Simulation summary

| Formula | System | Method | Remark | ⁷⁵As nuclear quadrupole coupling constant [MHz] | Spin-up minus spin-down electron count in the atom's Voronoi cell [electrons] |
|---|---|---|---|---|---|
| cubic GaAs | N_{As}–Va_{As} complex, charge 0, spin 1/2, about C1 symmetry, nucleus: As with 4 Ga at 2.43 to 2.56 Å, 2.56 Å from the atom with the most spin | DD-PBE0 on HSE06 geometries | this charge is never the stable one | 25.7 | 0.069 |